Simulation summary

According to binary-encounter-Bethe (BEB) theory on G0W0 levels//ωB97X-D3(BJ), gaseous S(OH)(OiPr) (name: hydroxo(isopropoxo)sulfur) (remark: not checked against measurements) has an ionization rate constant K<sub>iz</sub> for Maxwellian electrons at T<sub>e</sub> = 2 eV of 3.8e-16 m³/s, an ionization rate constant K<sub>iz</sub> for Maxwellian electrons at T<sub>e</sub> = 3 eV of 2.9e-15 m³/s, an ionization rate constant K<sub>iz</sub> for Maxwellian electrons at T<sub>e</sub> = 5 eV of 1.9e-14 m³/s and an ionization rate constant K<sub>iz</sub> for Maxwellian electrons at T<sub>e</sub> = 10 eV of 1e-13 m³/s. At the PBEsol on rescaled r2SCAN geometries level, a free-standing (100) slab, 1.8 nm thick, of HfN [Fm-3m] (8-monolayer film, J ∥ [011], 300 K) (remark: not checked against measurements) shows a ballistic Landauer conductance per width of 23.1 G₀/nm, a ballistic conductance per unit cross-sectional area of 0.996 ×10¹⁵ S/m², a specific ballistic conductance (G/A) divided by its bulk value of 0.852 and a ratio of electrical conductivity to that of the bulk for a common constant relaxation time of 0.758. According to r2SCAN+rVV10//rev-vdW-DF2, the reaction HfF4* + H* → HfF3* + HF* on Si-terminated HfSi(210) (axes b < c < a) (remark: this method puts whole depositions too far uphill) has a surface reaction energy ΔE, each adsorbate in its own cell of 1.91 eV. According to r2SCAN+rVV10, the reaction C2H5* + H* → C2H6(g) (recombinative desorption) at two bonded surface atoms (Ga-C2H5 and Sb-H) on otherwise uncovered (110) surface of GaSb (A = 1.58 nm² per surface cell) has a ZPE contribution to the activation energy of -0.04 eV and a ΔZPE of reaction (to separated products) of 0.09 eV.